DFT results

hafnium mononitride [Fm-3m], cadmium diffusion via vacancies, substitutional on the Hf site, paired with V_Hf by r²SCAN (remark: this method missed its lab check) => activation energy of diffusion at a fixed vacancy concentration 4.32 eV
NiSi2 [Fm-3m], K migration by the vacancy mechanism, on Si's site, paired with a vacancy of Si by RPBE on r²SCAN geometries (remark: the same calculation in r2SCAN missed its lab check) => activation energy of diffusion at a fixed vacancy concentration 0.33 eV
zirconium monocarbide [Fm-3m], indium diffusion via vacancies, substitutional on the Zr site, paired with V_Zr by PBEsol on r²SCAN geometries (remark: the same calculation in r2SCAN missed its lab check; a lower path may be missing) => activation energy of diffusion at a fixed vacancy concentration 2.35 eV
Ru₂Al₃ [I4/mmm], hafnium diffusion via vacancies, substitutional on the Al site, paired with V_Al by RPBE on r²SCAN geometries (remark: the same calculation in r2SCAN missed its lab check; a lower, disordered structure isn't counted; an upper bound) => activation energy of diffusion at a fixed vacancy concentration 1.29 eV
Ni₂Al₃ [P-3m1], silver diffusion via vacancies, substitutional on the Al site, paired with V_Al by RPBE on r²SCAN geometries (remark: the same calculation in r2SCAN missed its lab check; an upper bound) => activation energy of diffusion at a fixed vacancy concentration 0.68 eV
rhodium silicide [Pnma], hafnium diffusion via vacancies, Rh sublattice, paired with V_Rh, lattice parameters b < a < c by PBEsol on r²SCAN geometries (remark: the same calculation in r2SCAN missed its lab check; may not be converged with the cell's size; an upper bound) => activation energy of diffusion at a fixed vacancy concentration 2.47 eV
tungsten semicarbide [P-31m], iron diffusion via vacancies, substitutional on the W site, paired with V_W by optB86b-vdW on r²SCAN geometries (remark: the same calculation in r2SCAN missed its lab check) => activation energy of diffusion at a fixed vacancy concentration 2.36 eV
palladium silicide [P-62m], molybdenum diffusion via vacancies, substitutional on the Pd site, paired with V_Pd by RPBE on r²SCAN geometries (remark: the same calculation in r2SCAN missed its lab check) => activation energy of diffusion at a fixed vacancy concentration 1.18 eV
Ti3SiC2 [P63/mmc], Be migration by the vacancy mechanism, on Si's site, paired with a vacancy of Si by optB86b-vdW on r²SCAN geometries (remark: the same calculation in r2SCAN missed its lab check) => activation energy of diffusion at a fixed vacancy concentration 0.84 eV
iridium monosilicide [Pnma], rhodium diffusion via vacancies, Rh_Si + V_Si start, lowest-energy pair with Rh on the Ir site, axes b < a < c by PBEsol on r²SCAN geometries (remark: the same calculation in r2SCAN missed its lab check; an upper bound) => activation energy of diffusion at a fixed vacancy concentration 0.34 eV
iridium dioxide [P4₂/mnm], manganese diffusion via vacancies, substitutional on the Ir site, paired with V_Ir by RPBE on r²SCAN geometries (remark: the same calculation in r2SCAN missed its lab check; a saddle isn't fully relaxed; a lower path may be missing) => activation energy of diffusion at a fixed vacancy concentration 3.74 eV
titanium disilicide [Cmcm], yttrium diffusion via vacancies, on the Ti site, paired with a V_Ti, axes a < c < b by PBEsol on r²SCAN geometries (remark: the same calculation in r2SCAN missed its lab check; an upper bound) => activation energy of diffusion at a fixed vacancy concentration 5.75 eV
molybdenum phosphide [P-6m2], rhodium diffusion via vacancies, substitutional on the P site, paired with V_P by optB86b-vdW on r²SCAN geometries (remark: the same calculation in r2SCAN missed its lab check; an upper bound) => activation energy of diffusion at a fixed vacancy concentration 1.53 eV
rhodium aluminide [Pm-3m], scandium diffusion via vacancies, substitutional on the Rh site, paired with V_Rh by RPBE on r²SCAN geometries (remark: the same calculation in r2SCAN missed its lab check; may not be converged with the cell's size; an upper bound) => activation energy of diffusion at a fixed vacancy concentration 3.14 eV
niobium monocarbide [Fm-3m], tantalum diffusion via vacancies, substitutional on the Nb site, paired with V_Nb by PBEsol on r²SCAN geometries (remark: the same calculation in r2SCAN missed its lab check; the ideal crystal is unstable in this method) => activation energy of diffusion at a fixed vacancy concentration 5.49 eV
TiB2 [P6/mmm], Li migration by the vacancy mechanism, on Ti's site, paired with a vacancy of Ti by r²SCAN (remark: this method missed its lab check; may not be converged with the cell's size) => activation energy of diffusion at a fixed vacancy concentration 5.43 eV
ruthenium monosilicide [Pm-3m], lanthanum diffusion via vacancies, substitutional on the Ru site, paired with V_Ru by r²SCAN (remark: this method missed its lab check; an upper bound) => activation energy of diffusion at a fixed vacancy concentration 2.05 eV
Nb₄N₃ [I4/mmm], rhenium diffusion via vacancies, substitutional on the Nb site, paired with V_Nb by PBEsol on r²SCAN geometries (remark: the same calculation in r2SCAN missed its lab check) => activation energy of diffusion at a fixed vacancy concentration 3.47 eV
RuTi [Pm-3m], tantalum diffusion via vacancies, substitutional on the Ti site, paired with V_Ti by RPBE on r²SCAN geometries (remark: the same calculation in r2SCAN missed its lab check) => activation energy of diffusion at a fixed vacancy concentration 3.03 eV
molybdenum mononitride [Pnma], vanadium diffusion via vacancies, on the Mo site, paired with a V_Mo, axes b < c < a by r²SCAN (remark: this method missed its lab check; the perfect host can distort, which makes this less sure) => activation energy of diffusion at a fixed vacancy concentration 2.34 eV
tantalum mononitride [P-6m2], platinum diffusion via vacancies, substitutional on the N site, paired with V_N by optB86b-vdW on r²SCAN geometries (remark: the same calculation in r2SCAN missed its lab check; an upper bound) => activation energy of diffusion at a fixed vacancy concentration 3.08 eV
niobium mononitride [P-6m2], titanium diffusion via vacancies, substitutional on the Nb site, paired with V_Nb by optB86b-vdW on r²SCAN geometries (remark: the same calculation in r2SCAN missed its lab check) => activation energy of diffusion at a fixed vacancy concentration 2.81 eV
dimolybdenum carbide [Pbcn], scandium diffusion via vacancies, on the Mo site, paired with a V_Mo, axes a < c < b by PBEsol on r²SCAN geometries (remark: the same calculation in r2SCAN missed its lab check) => activation energy of diffusion at a fixed vacancy concentration 2.71 eV
tantalum hemicarbide [P-3m1], platinum diffusion via vacancies, substitutional on the Ta site, paired with V_Ta by optB86b-vdW on r²SCAN geometries (remark: the same calculation in r2SCAN missed its lab check) => activation energy of diffusion at a fixed vacancy concentration 1.77 eV
trinickel silicide [Pm-3m], chromium diffusion via vacancies, substitutional on the Ni site, paired with V_Ni by r²SCAN (remark: this method missed its lab check; an upper bound) => activation energy of diffusion at a fixed vacancy concentration 1.03 eV
Ni2Si [Pnma], Sn migration by the vacancy mechanism, on Ni's site, paired with a vacancy of Ni, axes b < a < c by r²SCAN (remark: this method missed its lab check; an upper bound) => activation energy of diffusion at a fixed vacancy concentration 0.89 eV
divanadium nitride [P-31m], chromium diffusion via vacancies, on the V sublattice, in a pair with one V vacancy by PBEsol on r²SCAN geometries (remark: the same calculation in r2SCAN missed its lab check) => activation energy of diffusion at a fixed vacancy concentration 2.69 eV
zirconium mononitride [Fm-3m], iron diffusion via vacancies, substitutional on the N site, paired with V_N by RPBE on r²SCAN geometries (remark: the same calculation in r2SCAN missed its lab check) => activation energy of diffusion at a fixed vacancy concentration 2.47 eV
tantalum diboride [P6/mmm], zinc diffusion via vacancies, substitutional on the Ta site, paired with V_Ta by r²SCAN (remark: this method missed its lab check; the ideal crystal is unstable in this method; an upper bound) => activation energy of diffusion at a fixed vacancy concentration 5.31 eV
Nb2N [P-31m], Hf migration by the vacancy mechanism, on Nb's site, paired with a vacancy of Nb by RPBE on r²SCAN geometries (remark: the same calculation in r2SCAN missed its lab check) => activation energy of diffusion at a fixed vacancy concentration 2.99 eV
titanium trialuminide [I4/mmm], rhodium diffusion via vacancies, Rh substituting for Al together with an Al vacancy as the initial state, whose lowest-energy solute-vacancy complex places Rh on an Ti site by r²SCAN (remark: this method missed its lab check) => activation energy of diffusion at a fixed vacancy concentration 0.93 eV
AuAl2 [Fm-3m], V migration by the vacancy mechanism, on Al's site, paired with a vacancy of Al by r²SCAN (remark: this method missed its lab check) => activation energy of diffusion at a fixed vacancy concentration 0.83 eV